Q: What does PET-OMat-S (machine-learned potential) give for Ba4Bi2S (I4/mmm)?
A: The average volume per atom is 45.9 Å^3/atom.